HSE06+D3(BJ) predicts that H₆Cd₂SeSBr₆ in P1 (remark: doubtful: it includes the strain energy of another functional's geometry) has an energy of mixing from H3CdSBr3 and H3CdSeBr3 in the P1 structure of 0.280 meV/atom.